Calculated properties

r2SCAN meta-GGA gives an O atom (bonded to 1 Ga and 2 Zn; 2.49 Å from the defect) at an O vacancy (charge 0; the missing O was bonded to 2 Ga and 1 Zn; nearest metals Ga at 1.7 Å, Ga at 1.8 Å, Zn at 1.9 Å, Zn at 2.9 Å and Zn at 3.6 Å) in amorphous InGaZnO4 of low density (5.24 g/cm³) (remark: such values missed their lab check; a learned potential made the glass; the sign means little, as η is near 1) a quadrupole coupling C_Q of ¹⁷O of -5.45 MHz and a field-gradient asymmetry η of 0.95.